First-principles data

[r2SCAN] beta-trisilicon tetranitride, nitrogen vacancy complexed with a titanium dopant on a silicon site, on the N site with 3 Si neighbours at a mean 1.74 Å, net spin 1 μB at charge -2 and 2 μB at charge -3 (remark: the spin is unsure; this method missed its lab check): transition level above valence band (-2/-3) = 4.89 eV, transition level below conduction band (-2/-3) = 0.10 eV
[rev-vdW-DF2] the reaction COOH* → CO2* + H* on Ir(100) (remark: this method missed its lab check): activation barrier from the adsorbed reactant = 1.07 eV
[r²SCAN+rVV10] dimerized Ge(100)-(2×1) slab with one Ge–OH and one Ge–H bond per dimer (all Ge–OH on the same side of the row), band of the O-H stretch of weakly hydrogen-bonded OH bonded to Ge (one mode per cell) at the reacting site after the step O-H* + HfCl4 → O-HfCl3* + HCl, 1.3 nm² cell (remark: the product may have lower forms): mean length of the stretching bonds = 0.969 Å, Cartesian force constant between the bond's two atoms (along the bond) = 47.5 eV/Å², hydrogen-bond length from H to O = 2.53 Å
[harmonic transition-state theory on RPBE//rev-vdW-DF2] reaction Hf(N(CH3)2)4(NH)* → Hf(N(CH3)2)3(NH)* + N(CH3)2* on Hf/N-terminated HfN(100): log10 of the forward rate constant in s⁻¹ (200 °C) = 8.6, log10 of the forward rate constant in s⁻¹ (300 °C) = 9.4, log10 of the forward rate constant in s⁻¹ (400 °C) = 10.0, log10 of the backward rate constant in s⁻¹ (300 °C, per site at unit coverages) = -1.5
[HSE06 on r²SCAN geometries] amorphous indium gallium oxide with an atomic In:Ga ratio of 2:1, O atom (bonded to 2 In and 1 Ga at 1.93 to 2.15 Å), defect-free, quenched sample 8 (remark: such values missed their lab check; a learned potential made the glass): quadrupole coupling C_Q of ¹⁷O = 3.96 MHz
[ωB97X-D3(BJ)] gaseous RuH(PhEt)(PH2), PhEt: ethylbenzene: dipole moment = 3.18 D
[r²SCAN with HSE06 band edges] InAlP2 (P-4m2), interstitial Cu, in the growth that favours it most, with chemical potentials relative to the elements of 0 eV for Cu (remark: a lower state may be missing; not checked against measurements): formation energy with Fermi level at valence band top (charge +1) = -0.01 eV, formation energy with Fermi level at valence band top (charge -1) = 4.51 eV, formation energy with Fermi level in mid gap = 1.12 eV
[optB88-vdW//rev-vdW-DF2] cleavage of SiH4* into SiH3* and H* on CsCl-structured RuSi(110) with Ru/Si termination and 13.4 preadsorbed O per nm², 0.97 nm² cell (remark: the same calculation in rev-vdW-DF2 missed its lab check on clean surfaces' barriers; the layer has a lower arrangement that the search missed; the surface itself rearranges; counts from the reactant's rearranged layer; the top may be too high, as its layer is in a higher form than the reactant's; may include a further rebuilding of the surface; DFT didn't follow the whole path; an earlier saddle may be higher; it binds differently on the clean surface): energy of the transition state less that on the clean surface, both relative to the gas = 1.38 eV
[rev-vdW-DF2//r²SCAN+rVV10] α-cristobalite SiO2(101) with 4.9 single silanols per nm², reaction O-TaCl3(OH)* + H2O → O-TaCl2(OH)2* + HCl (co-reactant's ligand exchange; following O-H* + TaCl5 → O-TaCl4* + HCl and then O-TaCl4* + H2O → O-TaCl3(OH)* + HCl; the grafted Ta is bonded to one O and one OH of the surface), 1.63 nm² cell (remark: not checked against measurements; includes a rearrangement of the surface): adsorption energy before reaction (negative if bound) = -0.97 eV
[RPBE//rev-vdW-DF2] surface reaction CH3CH2I* → CH2CH2I* + H* over Rh(111) in the presence of 1.9 adsorbed acac groups per nm², 1.57 nm² cell, acac: acetylacetonate (remark: an adsorbed state may be short-lived): reverse activation barrier from the separately adsorbed products = 0.64 eV
[r²SCAN on r²SCAN+rVV10 geometries] amorphous SiOC (9 at.% C, no H, modeled as Si42C10O64), reaction Si-O + H2S → Si-SH + H-O of one molecule with one Si-O bond, at one 1.67 Å bond picked as typical, with the attacked Si bonded to 3 O and 1 C, and the leaving O to 2 Si at an angle of 131° to the bond (remark: not checked against measurements; the glass is a bond-switching model): energy of the molecule beside the bond before it reacts (relative to the free gas and the empty glass) = -0.23 eV
[HSE06] V_O–Cl complex near the a-ZrO2/a-Al2O3 interface, 0.1 Å into the amorphous Al2O3 from interface 1 (remark: one site in one model): net spin moment (charge state -1) = 0.00 μB, length of the Cl atom's shortest bond, to Al (charge state -1) = 2.229 Å, intrinsic atomic orbital (IAO) charge of the Cl atom (charge state -1) = -0.16 e
[HSE06] an O vacancy with added S near the interface of orthorhombic Hf0.5Zr0.5O2(100) on amorphous SiO2, 0.3 Å into the orthorhombic Hf0.5Zr0.5O2 from interface 1 (remark: one site in one model): net spin moment (charge state +1) = 1 μB, length of the S atom's shortest bond, to Hf (charge state +1) = 2.493 Å, intrinsic atomic orbital (IAO) charge of the S atom (charge state +1) = -0.23 e, largest Hirshfeld spin of one atom, on S (charge state +1) = 0.65 μB
[RPBE] isolated Sb adatom at the A-type step (square microfacet) of Au(111) (remark: not checked against measurements): adsorption energy at the step's foot, from the free atom (negative if bound) = -3.073 eV
[PBE0-D3(BJ)/SMD//B3LYP-D4] Si–O bond scission in Si(OSiH3)(OH)2-OH, a molecular model of SiO2, via acidic hydrolysis with H3O⁺ in water, 3 further explicit waters, etchant at 1 mol/L, associative path (remark: this method missed its lab check; probably too high, as the hydronium must stay beside the bond): Gibbs energy of the reactant complex relative to the separated reactants (25 °C) = 21.2 kJ/mol, Gibbs energy of the first transition state relative to the separated reactants (Si-O forms and H transfer, 25 °C) = 68.9 kJ/mol, Gibbs energy of the intermediate relative to the separated reactants (adduct, 25 °C) = 62.9 kJ/mol, Gibbs energy of the second transition state relative to the separated reactants (Si-O breaks and H transfer, 25 °C) = 69.9 kJ/mol, Gibbs energy of the product complex relative to the separated reactants (25 °C) = 22.7 kJ/mol
[r2SCAN] α-aluminum(III) oxide (R-3c), yttrium dopant on an aluminum site complexed with a carbon dopant on an aluminum site, charge -1, C1 symmetry, atom: the defect's C, with 3 O and 1 Al as neighbours (remark: the structure may be metastable in r2SCAN): on-site force constant (stiffest axis, with all other atoms held) = 36.0 eV/Å², on-site force constant (middle axis, with all other atoms held) = 26.3 eV/Å², on-site force constant (softest axis, with all other atoms held) = 22.0 eV/Å²
[r2SCAN] amorphous mixed oxide of indium, gallium and zinc in the atomic proportions 5:1:3, In atom (bonded to 4 O; to 5 O without the defect; 2.56 Å from the defect) at an O vacancy (charge +2; the missing O was bonded to 2 In and 2 Zn; nearest metals In at 2.1 Å, Zn at 2.2 Å, In at 2.6 Å, Zn at 2.8 Å and In at 3.4 Å) (remark: not checked against measurements; a learned potential made the glass; without the cell's charged background, about 0.2 eV higher per unit of positive charge; with the core hole its sign may differ): initial-state In 1s binding-energy shift (relative to its element's mean in the defect-free film) = 0.51 eV, initial-state In 1s binding-energy shift (relative to the same atom without the defect) = 0.55 eV
[HSE06-D3//r²SCAN+rVV10] Ru(EtCp)2 adsorbed on GaN(0001), with NH2 on three in four of the top Ga atoms and NH3 on the rest, coverage 0.95 per nm², intact (remark: not checked against measurements; the slab has an unscreened polarization field): adsorption energy (negative if bound) = -0.84 eV
[r²SCAN with HSE06 band edges] rhombohedral yttrium oxide fluoride, iron dopant on an yttrium site (remark: less sure for a partly filled d or f shell; a charge may not be stable; the host's gap may be too narrow; this method missed its lab check): transition level above valence band (+1/0) = 1.16 eV, transition level below conduction band (+1/0) = 5.48 eV
[r²SCAN on HSE06 geometries] wurtzite zinc monoxide, gallium dopant on a zinc site complexed with a copper dopant on a zinc site, charge +1, spin 1/2, about C1 symmetry, nucleus: O with 1 Cu at 1.92 Å and 3 Zn at 1.96 to 2.00 Å, 1.92 Å from the atom with the most spin (remark: in a test radical the isotropic part was over 25% off the all-electron value): isotropic ¹⁷O hyperfine coupling a = -16.7 MHz, axial ¹⁷O hyperfine coupling b (A∥ = a + 2b) = -12.4 MHz
[HSE06 on r²SCAN geometries] amorphous gallium zinc oxide with an atomic Ga:Zn ratio of 5:1, O atom (bonded to 3 Ga; 3.10 Å from the defect) at an O vacancy holding two H (charge +2; as one H on metal and a hydroxyl; the missing O was bonded to 3 Ga; nearest metals Ga at 1.6 Å, Ga at 2.6 Å, Ga at 3.0 Å, Ga at 3.3 Å and Ga at 3.3 Å) (remark: such values missed their lab check; a learned potential made the glass): quadrupole coupling C_Q of ¹⁷O = 6.17 MHz
[dielectric-dependent r²SCAN hybrid on r²SCAN geometries] cubic indium monophosphide (F-43m), full screw dislocation, Burgers vector 1/2⟨110⟩, line along ⟨110⟩, lowest core structure found, dipole array with cores 20 Å apart (remark: the same calculation in HSE06 missed its lab check): highest filled level above the bulk valence band (with a bulk gap of 1.5 eV) = 0.35 eV, lowest empty level above the bulk valence band (with a bulk gap of 1.5 eV) = 1.42 eV
[TASK] an N vacancy with added F near the interface of Al2O3 on Al0.25Ga0.75N(0001), 1.5 Å into the Al0.25Ga0.75N from interface 1, the Ga face, (0001), of Al0.25Ga0.75N against Al2O3 (remark: one site in one model; the same calculation in HSE06 missed its lab check): transition level above valence band of Al0.25Ga0.75N (+2/0) = 2.20 eV
[r²SCAN+rVV10] amorphous La2Si2O7, one He atom, at one cell's lowest site, centred 2.72 Å from the nearest atom of the undisturbed glass, closest contact He to O 2.74 Å, at rest (remark: a learned potential made the glass): Bader charge of He = -0.02 e, largest displacement of an atom of the glass = 0.04 Å, strain energy of the glass = 0.00 eV